Computed values

At the r2SCAN+DMFT at 600 K with a fixed double counting level, FeMnB2 (space group Pmc21, orthorhombic) (double counting: fixed, kelvin: 600) shows a percentage of magnetic-ion-derived states at the poorer edge of the DMFT gap Eg, reported as 0 if Eg is zero or set by a wide band of 0.00 %.

According to vdW-DF-cx, As3Se2 (space group R-3m, rhombohedral) has a ρ of 5.90 g/cm3, an energy above the convex hull of competing phases of 44 meV/atom and a density of states at the Fermi level of 0.45 per eV per atom.

According to r2SCAN meta-GGA, half-Heusler LiMgSb (space group F-43m) has a ΔEf of -0.70 eV/atom.

At the r2SCAN+rVV10 level, HfCr2O8 (space group P-1, triclinic) shows a ΔEf of -2.30 eV/atom.